ωB97X-D3(BJ) gives gaseous PtCl2(PMe3)⁻ (doublet, anion of: dichloro(trimethylphosphine)platinum) a shortest Pt-Cl distance (center to ligand) of 2.352 Å, a longest Pt-Cl distance (center to ligand) of 2.474 Å, a Pt-P distance of 2.172 Å, a Cl-Pt-Cl angle of 107 degrees, a smallest Cl-Pt-P angle of 87 degrees and a largest Cl-Pt-P angle of 166 degrees.